DFT results

Calculations on HfMoCN [P3m1] with r2SCAN+D3(BJ)-ATM yield an E_f of -0.7 eV per atom.